Compound; Symmetry; Theory; Cell volume per atom [A^3/atom]
intermetallic Na2HgSn; Cmcm; r2SCAN+rVV10; 27.7
CoGa2Se3; P-1; r2SCAN+rVV10; 23.0